DFT results

Within DFT-HSE06, orthorhombic Lu<sub>3</sub>Ru (#62) (r2SCAN structure, axes c < a < b) is found to have a ballistic-limit conductance per cross-sectional area, current crossing the (001) plane of 0.168 ×10¹⁵ S/m², a ballistic-limit conductance per cross-sectional area, current crossing the (100) plane of 0.152 ×10¹⁵ S/m², a ballistic-limit conductance per cross-sectional area, current crossing the (010) plane of 0.242 ×10¹⁵ S/m², a ballistic-limit conductance per cross-sectional area, current crossing the (110) plane of 0.188 ×10¹⁵ S/m², a ballistic-limit conductance per cross-sectional area, current crossing the (101) plane of 0.164 ×10¹⁵ S/m² and a ballistic-limit conductance per cross-sectional area, current crossing the (011) plane of 0.188 ×10¹⁵ S/m².
Within DFT-PBEsol, IrCuB (Fdd2) (r2SCAN structure, axes c < a < b) is found to have a ballistic-limit conductance per cross-sectional area, current crossing the (111) plane of 0.215 ×10¹⁵ S/m².
orthorhombic Zr<sub>2</sub>CuGe<sub>4</sub> (#63) (r2SCAN structure, axes c < a < b) was studied in DFT-PBEsol, where its ballistic-limit conductance per cross-sectional area, current crossing the (111) plane equals 0.342 ×10¹⁵ S/m².
alpha-tantalum hemicarbide (r2SCAN structure) was studied in DFT-r2SCAN, where its ballistic-limit conductance per cross-sectional area, current crossing the (0001) plane equals 0.367 ×10¹⁵ S/m², its ballistic-limit conductance per cross-sectional area, current crossing the (10-10) plane equals 0.331 ×10¹⁵ S/m², its ballistic-limit conductance per cross-sectional area, current crossing the (11-20) plane equals 0.328 ×10¹⁵ S/m² and its ballistic-limit conductance per cross-sectional area, current crossing the (10-11) plane equals 0.347 ×10¹⁵ S/m².
hexagonal LaAuIn (#189) (r2SCAN structure) was studied in LAK, where its ballistic-limit conductance per cross-sectional area, current crossing the (0001) plane equals 0.366 ×10¹⁵ S/m², its ballistic-limit conductance per cross-sectional area, current crossing the (10-10) plane equals 0.186 ×10¹⁵ S/m², its ballistic-limit conductance per cross-sectional area, current crossing the (11-20) plane equals 0.185 ×10¹⁵ S/m² and its ballistic-limit conductance per cross-sectional area, current crossing the (10-11) plane equals 0.335 ×10¹⁵ S/m².
orthorhombic CaNiIn<sub>2</sub> (#63) (r2SCAN structure, axes a < c < b) was studied in DFT-r2SCAN, where its ballistic-limit conductance per cross-sectional area, current crossing the (111) plane equals 0.523 ×10¹⁵ S/m².
Within DFT-HSE06, tetragonal ZrCuSiAs (#129) (r2SCAN structure) is found to have a ballistic-limit conductance per cross-sectional area, current crossing the (001) plane of 0.128 ×10¹⁵ S/m², a ballistic-limit conductance per cross-sectional area, current crossing the (100) plane of 0.283 ×10¹⁵ S/m², a ballistic-limit conductance per cross-sectional area, current crossing the (110) plane of 0.249 ×10¹⁵ S/m², a ballistic-limit conductance per cross-sectional area, current crossing the (101) plane of 0.270 ×10¹⁵ S/m² and a ballistic-limit conductance per cross-sectional area, current crossing the (111) plane of 0.244 ×10¹⁵ S/m².
Within DFT-PBEsol, Ca2MgPd2 (Immm) (r2SCAN structure, axes a < b < c) is found to have a ballistic-limit conductance per cross-sectional area, current crossing the (111) plane of 0.545 ×10¹⁵ S/m².
Within DFT-r2SCAN, tungsten aluminum boride MAB phase (r2SCAN structure, axes c < a < b) is found to have a ballistic-limit conductance per cross-sectional area, current crossing the (001) plane of 0.313 ×10¹⁵ S/m², a ballistic-limit conductance per cross-sectional area, current crossing the (100) plane of 0.442 ×10¹⁵ S/m², a ballistic-limit conductance per cross-sectional area, current crossing the (010) plane of 0.194 ×10¹⁵ S/m², a ballistic-limit conductance per cross-sectional area, current crossing the (110) plane of 0.433 ×10¹⁵ S/m², a ballistic-limit conductance per cross-sectional area, current crossing the (101) plane of 0.380 ×10¹⁵ S/m² and a ballistic-limit conductance per cross-sectional area, current crossing the (011) plane of 0.308 ×10¹⁵ S/m².
orthorhombic LaCoAl<sub>4</sub> (#51) (r2SCAN structure, axes b < c < a) was studied in DFT-PBEsol, where its ballistic-limit conductance per cross-sectional area, current crossing the (001) plane equals 0.137 ×10¹⁵ S/m², its ballistic-limit conductance per cross-sectional area, current crossing the (100) plane equals 0.127 ×10¹⁵ S/m², its ballistic-limit conductance per cross-sectional area, current crossing the (010) plane equals 0.107 ×10¹⁵ S/m², its ballistic-limit conductance per cross-sectional area, current crossing the (110) plane equals 0.119 ×10¹⁵ S/m², its ballistic-limit conductance per cross-sectional area, current crossing the (101) plane equals 0.142 ×10¹⁵ S/m² and its ballistic-limit conductance per cross-sectional area, current crossing the (011) plane equals 0.121 ×10¹⁵ S/m².
Within LAK, CsCl-type CaPd (r2SCAN structure) is found to have a ballistic-limit conductance per cross-sectional area, current crossing the (001) plane of 0.411 ×10¹⁵ S/m², a ballistic-limit conductance per cross-sectional area, current crossing the (110) plane of 0.462 ×10¹⁵ S/m² and a ballistic-limit conductance per cross-sectional area, current crossing the (111) plane of 0.470 ×10¹⁵ S/m².
orthorhombic Pt<sub>2</sub>Al (#51) (r2SCAN structure, axes b < c < a) was studied in r²SCAN+SOC, where its ballistic-limit conductance per cross-sectional area, current crossing the (111) plane equals 0.134 ×10¹⁵ S/m².
Within LAK, Hf3P2 (Pnma) (r2SCAN structure, axes b < c < a) is found to have a ballistic-limit conductance per cross-sectional area, current crossing the (111) plane of 0.259 ×10¹⁵ S/m².
Within LAK, HfCd (P4/nmm) (r2SCAN structure) is found to have a ballistic-limit conductance per cross-sectional area, current crossing the (001) plane of 0.349 ×10¹⁵ S/m², a ballistic-limit conductance per cross-sectional area, current crossing the (100) plane of 0.429 ×10¹⁵ S/m², a ballistic-limit conductance per cross-sectional area, current crossing the (110) plane of 0.468 ×10¹⁵ S/m², a ballistic-limit conductance per cross-sectional area, current crossing the (101) plane of 0.431 ×10¹⁵ S/m² and a ballistic-limit conductance per cross-sectional area, current crossing the (111) plane of 0.472 ×10¹⁵ S/m².
Within DFT-r2SCAN, alpha-Al<sub>3</sub>Y (r2SCAN structure) is found to have a ballistic-limit conductance per cross-sectional area, current crossing the (0001) plane of 0.565 ×10¹⁵ S/m², a ballistic-limit conductance per cross-sectional area, current crossing the (10-10) plane of 0.309 ×10¹⁵ S/m², a ballistic-limit conductance per cross-sectional area, current crossing the (11-20) plane of 0.318 ×10¹⁵ S/m² and a ballistic-limit conductance per cross-sectional area, current crossing the (10-11) plane of 0.485 ×10¹⁵ S/m².
Ni2Ge (P63/mmc) (r2SCAN structure) was studied in DFT-PBEsol (remark: the lattice has imaginary phonons at 295 K in one or more functionals), where its ballistic-limit conductance per cross-sectional area, current crossing the (0001) plane equals 0.765 ×10¹⁵ S/m², its ballistic-limit conductance per cross-sectional area, current crossing the (10-10) plane equals 0.978 ×10¹⁵ S/m², its ballistic-limit conductance per cross-sectional area, current crossing the (11-20) plane equals 0.962 ×10¹⁵ S/m² and its ballistic-limit conductance per cross-sectional area, current crossing the (10-11) plane equals 0.907 ×10¹⁵ S/m².